## isolated system of one neutral titanium atom and one neutral krypton atom, lowest-energy state found, with respect to the isolated atoms
scalar-relativistic r2SCAN results
remark: not checked against measurements
pair interaction energy at an interatomic distance of 0.6 Å: 781.9 eV
pair interaction energy at an interatomic distance of 0.7 Å: 485.5 eV
pair interaction energy at an interatomic distance of 0.8 Å: 310.1 eV